First-principles data

With rVV10, we obtain for a freestanding sheet of RhSbS3 (P2_1/m, monoclinic) (3 layers) an electron affinity of 5.11 eV.